DFT results

crystal & space group & functional & result \\
\hline
orthorhombic La2RuAu & Amm2 & DFT-r2SCAN & La-5d N(E_F) per eV per La atom 0.55; La-4f N(E_F) per eV per La atom 0.051; Ru-4d N(E_F) per eV per Ru atom 0.22; Au-5d N(E_F) per eV per Au atom 0.031 \\
monoclinic Tl3Pu2VSe6 & C2/m & r²SCAN+rVV10 & occupation n_3d per V atom 3.7; occupied V 3d band centre relative to E_F -1.30 eV; occupation n_4p per Se atom 4.5; occupied Se 4p band centre relative to E_F -2.81 eV \\
tetragonal YbIrGe3 & I4mm & DFT-r2SCAN & minimum iridium–germanium bond distance d_min 2.36 Å; minimum ytterbium–germanium bond distance d_min 3.20 Å \\
Ca2NiPd3Ga4 & P-4m2 & DFT-r2SCAN & occupation n_3d per Ni atom 8.9; occupied Ni 3d band centre relative to E_F -1.79 eV; occupation n_4d per Pd atom 9.3; occupied Pd 4d band centre relative to E_F -3.64 eV; occupation n_4s per Ga atom 1.3; occupied Ga 4s band centre relative to E_F -6.58 eV \\
orthorhombic Ba7Ca5 & Cmmm & DFT-r2SCAN & shortest Ca–Ca distance 3.97 Å; minimum barium–calcium bond distance d_min 4.05 Å; shortest Ba–Ba distance 4.28 Å \\
Sc5Mg4Co2 & Pbam & DFT-r2SCAN & average volume per atom 20.5 Å^3/atom \\
orthorhombic Y3O4Cl & Cmcm & r²SCAN shifted to the HSE06 gap & long-wavelength refractive index 1.86; ε_∞ 3.47; RI at 589 nm 1.89; double refraction at long wavelengths 0.013; birefringence value (Δn) at λ = 589 nm 0.015; Abbe number 45 \\
triclinic C10H10N8Ni & P-1 & r²SCAN+rVV10 & electric field gradient V_zz at Ni -2.95 ×10²¹ V/m²; nickel electric field gradient (EFG) asymmetry parameter 0.21; absolute value of eQV_zz/h at the nickel nucleus 11.6 MHz; highest zero-field quadrupole resonance frequency of the Ni nuclei 5.82 MHz \\
Ti2Mn3Al & P63/mmc & DFT-r2SCAN & absorptive part of the interband relative permittivity at 3 eV 17; absorptive part of the interband relative permittivity at 5 eV 7.3 \\
monoclinic Zr2Ta & Cm & DFT-r2SCAN & L* (CIELAB colour) 78; colour parameter a* 3; CIELAB yellow-blue coordinate b* 4; chroma (C*_ab) 5 \\
rhombohedral Mg2ZnIrO6 & R3 & DFT-r2SCAN & compression modulus 147 GPa \\
Fe6RhPt & P4/mmm & DFT-r2SCAN & ħω_p 5.38 eV; root-mean-square Fermi velocity 5.56 ×10⁵ m/s; figure of merit ρ_0λ 13.1 ×10⁻¹⁶ Ω m²; lowest Drude plasma frequency 5.28 eV; plasma frequency along the direction where it is highest 5.43 eV; best-axis ρλ 11.9 ×10⁻¹⁶ Ω m² \\
rhombohedral Na3NiSn3O8 & R-3m & r²SCAN+U & DOS at the Fermi level (SOC included) 0.08 per eV per atom \\
orthorhombic CuPdPt2O6 & Cmmm & r²SCAN+U & average partial charge on copper by Bader partitioning 1.24 e; average partial charge on palladium by Bader partitioning 0.97 e; average partial charge on platinum by Bader partitioning 1.61 e; average partial charge on oxygen by Bader partitioning -0.91 e \\
K6FeF12 & R-3 & r²SCAN+U & m_e* 11.00 mₑ \\
monoclinic Ta3W & P2/m & DFT-r2SCAN & DOS at the Fermi level (SOC included) 0.99 per eV per atom; atomization energy per atom with SOC 7.57 eV atom⁻¹ \\